DFT results

ScAuIn5 [P4/mmm] (under uniaxial strain of -2% in the [001] direction) was studied in r2SCAN, where its lattice parameter a equals 4.787 Å, its lattice constant c equals 7.115 Å, its density equals 8.311 g/cm³, its mean nearest-neighbour distance equals 2.929 Å, its shortest Au–neighbor distance in the first coordination shell equals 2.851 Å and its maximum distance from Au to its first-shell neighbors equals 2.851 Å.
Within r2SCAN, WV2C [Cmcm] (under uniaxial strain of +1% in the [100] direction) is found to have a lattice parameter a of 3.055 Å, a b-axis lattice constant of 8.648 Å, a lattice constant c of 6.872 Å, a density of 10.89 g/cm³, a mean nearest-neighbour distance of 2.217 Å and a shortest V–neighbor distance in the first coordination shell of 2.160 Å.
Within HSE06, K2CdSiTe4 [Fmm2] (under biaxial strain of +2.25% in the (010) plane) is found to have a lattice parameter a of 12.51 Å, a b-axis lattice constant of 12.19 Å, a lattice constant c of 22.00 Å, a density of 4.331 g/cm³, a mean nearest-neighbour distance of 2.869 Å and a shortest K–neighbor distance in the first coordination shell of 3.565 Å.
Within r2SCAN, NbTa5Mo6 [Immm] (at a pressure of 9 GPa) is found to have a lattice parameter a of 4.495 Å, a b-axis lattice constant of 6.354 Å, a lattice constant c of 13.49 Å, a density of 13.56 g/cm³, a mean nearest-neighbour distance of 2.750 Å and a shortest Nb–neighbor distance in the first coordination shell of 2.750 Å.
Within r2SCAN, Hf2NbMo3 [R-3m] (under biaxial strain of +1% in the (0001) plane) is found to have a lattice parameter a of 5.404 Å, a lattice constant c of 13.21 Å, a density of 11.00 g/cm³, a mean nearest-neighbour distance of 2.853 Å, a shortest Nb–neighbor distance in the first coordination shell of 2.698 Å and a maximum distance from Nb to its first-shell neighbors of 2.698 Å.
Within r2SCAN, NiTiO3 [R32] (remark: not the ground state) is found to have a lattice parameter a of 5.003 Å, a lattice constant c of 27.64 Å, a density of 5.141 g/cm³, a mean nearest-neighbour distance of 1.955 Å, a shortest O–neighbor distance in the first coordination shell of 1.932 Å and a maximum distance from O to its first-shell neighbors of 2.135 Å. In experiments on NiTiO3 (hexagonal, R-3), the density is 5 g/cm³ (298 K).
Within r2SCAN, InGaPSb [P3m1] is found to have a lattice parameter a of 4.242 Å, a lattice constant c of 6.993 Å, a density of 5.141 g/cm³ and a mean nearest-neighbour distance of 2.491 Å.
W2TiS5Te [Cm] (-1% biaxial strain in the (001) plane) was studied in HSE06+D3, where its lattice parameter a equals 15.90 Å, its b-axis lattice constant equals 3.215 Å, its lattice constant c equals 7.502 Å, its density equals 6.628 g/cm³, its mean nearest-neighbour distance equals 2.411 Å and its shortest Te–neighbor distance in the first coordination shell equals 2.707 Å.
Within r2SCAN, CuMo7 [P4/mmm] is found to have a lattice parameter a of 4.425 Å, a lattice constant c of 6.266 Å, a density of 9.950 g/cm³ and a mean nearest-neighbour distance of 2.702 Å.
TaTiCo6 [Pmm2] was studied in PBEsol, where its lattice parameter a equals 4.056 Å, its b-axis lattice constant equals 5.032 Å, its lattice constant c equals 4.512 Å, its density equals 10.50 g/cm³, its mean nearest-neighbour distance equals 2.451 Å and its shortest Ti–neighbor distance in the first coordination shell equals 2.498 Å.
Within PBE+U, Ni3PO7 [R3m] is found to have a lattice parameter a of 8.126 Å and a lattice constant c of 6.746 Å.
Within r2SCAN, Pd2Zn3 [P-3m1] (under biaxial strain of +1% in the (0001) plane) is found to have a lattice parameter a of 4.266 Å, a lattice constant c of 5.112 Å, a density of 8.429 g/cm³, a mean nearest-neighbour distance of 2.531 Å, a shortest Zn–neighbor distance in the first coordination shell of 2.517 Å and a maximum distance from Zn to its first-shell neighbors of 3.047 Å.
Within HSE06+D3, AuS2Br [C2221] is found to have a lattice parameter a of 8.382 Å, a b-axis lattice constant of 11.62 Å, a lattice constant c of 4.436 Å, a density of 5.240 g/cm³ and a mean nearest-neighbour distance of 2.191 Å.
V5Ru2Fe [I4/mmm] was studied in r2SCAN, where its lattice parameter a equals 4.157 Å, its lattice constant c equals 11.82 Å, its density equals 8.334 g/cm³, its mean nearest-neighbour distance equals 2.528 Å, its shortest V–neighbor distance in the first coordination shell equals 2.514 Å and its maximum distance from V to its first-shell neighbors equals 3.085 Å.
wurtzite-stannite CZTS (at a pressure of 12 GPa) was studied in HSE06, where its lattice parameter a equals 7.333 Å, its b-axis lattice constant equals 6.363 Å, its lattice constant c equals 6.110 Å, its density equals 5.119 g/cm³, its mean nearest-neighbour distance equals 2.234 Å and its shortest Zn–neighbor distance in the first coordination shell equals 2.251 Å. Experimentally, Cu2ZnSnS4 (I-4) at ambient pressure has a density of 4.404 g/cm³ (single crystal).
MoReS2Te2 [Imm2] (under biaxial strain of +1.6% in the (001) plane) was studied in r2SCAN, where its lattice parameter a equals 7.138 Å, its b-axis lattice constant equals 7.468 Å, its lattice constant c equals 10.11 Å, its density equals 7.417 g/cm³, its mean nearest-neighbour distance equals 2.498 Å and its shortest Te–neighbor distance in the first coordination shell equals 2.794 Å.
Within r2SCAN, TiMoNi2Al4 [Pmm2] is found to have a lattice parameter a of 2.809 Å, a b-axis lattice constant of 4.342 Å, a lattice constant c of 9.050 Å, a density of 5.552 g/cm³ and a mean nearest-neighbour distance of 2.535 Å.
Ag2SnS2Te [Imm2] was studied in HSE06, where its lattice parameter a equals 4.308 Å, its b-axis lattice constant equals 12.48 Å, its lattice constant c equals 6.157 Å, its density equals 5.279 g/cm³ and its mean nearest-neighbour distance equals 2.512 Å.
Within r2SCAN, TiTaCo [Fmmm] (under biaxial strain of +4.5% in the (010) plane) is found to have a lattice parameter a of 5.265 Å, a b-axis lattice constant of 7.978 Å, a lattice constant c of 8.853 Å, a density of 10.28 g/cm³, a mean nearest-neighbour distance of 2.560 Å and a shortest Co–neighbor distance in the first coordination shell of 2.512 Å.
rock salt neptunium nitride was studied in PBEsol, where its lattice parameter a equals 4.796 Å, its density equals 15.12 g/cm³, its mean nearest-neighbour distance equals 2.398 Å and its shortest Np nearest-neighbor distance equals 2.398 Å. When it is measured, a = 4.899 Å (B1) and the density is 14.191 g/cm³ (X-ray density).
Within r2SCAN+D3(BJ), TaPt2S3Se3 [Cm] (under biaxial strain of +2.4% in the (100) plane) is found to have a lattice parameter a of 12.70 Å, a b-axis lattice constant of 3.638 Å, a lattice constant c of 8.583 Å, a density of 7.928 g/cm³, a mean nearest-neighbour distance of 2.424 Å and a shortest Ta–neighbor distance in the first coordination shell of 2.329 Å.
SiPd2 [I4/mmm] was studied in r2SCAN, where its lattice parameter a equals 2.951 Å, its lattice constant c equals 9.675 Å, its density equals 9.494 g/cm³, its mean nearest-neighbour distance equals 2.504 Å, its shortest Pd–neighbor distance in the first coordination shell equals 2.504 Å and its maximum distance from Pd to its first-shell neighbors equals 2.951 Å. When SiPd2 (P-62m) is measured, the density is 9.6 g/cm³.
Within r2SCAN, ordered Mg0.2Hg0.8S [P3m1] is found to have a lattice parameter a of 4.166 Å, a lattice constant c of 33.87 Å, a density of 6.438 g/cm³, a mean nearest-neighbour distance of 2.535 Å, a shortest Mg–neighbor distance in the first coordination shell of 2.445 Å and a maximum distance from Mg to its first-shell neighbors of 2.498 Å.
Within r2SCAN, Ta4CoCu3Al4 [Amm2] is found to have a lattice parameter a of 8.018 Å, a b-axis lattice constant of 5.016 Å, a lattice constant c of 8.478 Å, a density of 10.53 g/cm³, a mean nearest-neighbour distance of 2.536 Å and a shortest Co–neighbor distance in the first coordination shell of 2.378 Å.
sulphur dioxide (SO2) [P21] was studied in HSE06+D3, where its lattice parameter a equals 4.126 Å, its b-axis lattice constant equals 4.447 Å, its lattice constant c equals 6.535 Å, its density equals 1.812 g/cm³, its mean nearest-neighbour distance equals 1.423 Å and its conventional-cell β equals 101.7 deg. In experiments on SO2 (phase not stated), the density is 1.928 g/cm³ (82 K).
TaRh5 [Cmmm] (under biaxial strain of +0.5% in the (010) plane) was studied in r2SCAN, where its lattice parameter a equals 3.869 Å, its b-axis lattice constant equals 11.45 Å, its lattice constant c equals 3.881 Å, its density equals 13.44 g/cm³, its mean nearest-neighbour distance equals 2.690 Å and its shortest Rh–neighbor distance in the first coordination shell equals 2.684 Å.
Cu7Si2 [P-3m1] was studied in r2SCAN, where its lattice parameter a equals 4.037 Å, its lattice constant c equals 7.444 Å, its density equals 7.918 g/cm³, its mean nearest-neighbour distance equals 2.433 Å, its shortest Cu–neighbor distance in the first coordination shell equals 2.401 Å and its maximum distance from Cu to its first-shell neighbors equals 2.896 Å.
Ca2Cu3PdGe2P2 [C2] was studied in r2SCAN, where its lattice parameter a equals 5.740 Å, its b-axis lattice constant equals 10.09 Å, its lattice constant c equals 5.751 Å, its density equals 5.828 g/cm³, its mean nearest-neighbour distance equals 2.523 Å and its conventional-cell β equals 90.45 deg.
C12H20CoN2O12 [C2/m] was studied in rVV10, where its lattice parameter a equals 11.94 Å, its b-axis lattice constant equals 9.474 Å, its lattice constant c equals 7.668 Å, its density equals 1.702 g/cm³, its mean nearest-neighbour distance equals 1.129 Å and its conventional-cell β equals 94.14 deg.
Sr2UCdO6 [Fm-3m] was studied in r2SCAN, where its lattice parameter a equals 8.533 Å, its density equals 6.646 g/cm³ and its mean nearest-neighbour distance equals 2.266 Å.
Ti4Mo3 [C2/m] (under biaxial strain of -3% in the (100) plane) was studied in r2SCAN, where its lattice parameter a equals 9.982 Å, its b-axis lattice constant equals 4.336 Å, its lattice constant c equals 5.126 Å, its density equals 7.219 g/cm³, its mean nearest-neighbour distance equals 2.627 Å and its shortest Mo–neighbor distance in the first coordination shell equals 2.600 Å.
LaZrN2 [R-3m] (under biaxial strain of +2.25% in the (0001) plane) was studied in r2SCAN, where its lattice parameter a equals 3.463 Å, its lattice constant c equals 17.37 Å, its density equals 7.127 g/cm³, its mean nearest-neighbour distance equals 2.404 Å, its shortest La–neighbor distance in the first coordination shell equals 2.622 Å and its maximum distance from La to its first-shell neighbors equals 2.622 Å.